Calculated properties

Task: estimate the ωB97X-D3(BJ) result for Rh(C$_{2}$H$_{4}$)$_{2}$(acac) + HBr → RhH(C$_{2}$H$_{4}$)$_{2}$(acac)Br (gas phase, oxidative addition) (acac: acetylacetonate).
Answer: net charge on the Rh atom in reactant 1 by Hirshfeld partitioning 0.36 e, separation between the Br and H atoms of the second reactant's reacting bond 1.42 angstrom, Mayer's bond order for the reacting bromine-hydrogen bond in the second-listed reactant 0.99 and q$_{Hirshfeld}$(Br) in reactant 2 -0.10 e